First-principles data

r2SCAN meta-GGA gives one F atom captured by the Mo monovacancy in Mo₂C [Pbcn, No. 60] (fluorine with 3 Mo and 1 C in its coordination shell) a vibrational energy ħω of F in the fixed host (lowest of three modes) of 30 meV, a vibrational energy ħω of F in the fixed host (middle of three modes) of 35 meV and a vibrational energy ħω of F in the fixed host (highest of three modes) of 57 meV.
r2SCAN meta-GGA gives F migration by the interstitial mechanism in TaB2 [P6/mmm] (at the highest saddle for diffusion in three dimensions, F next to 2 B) (remark: the real crystal is probably full of vacancies, unlike this ideal one) a vibrational energy ħω of F in the fixed host (lower of two modes across the path) of 46 meV and a vibrational energy ħω of F in the fixed host (higher of two modes across the path) of 83 meV.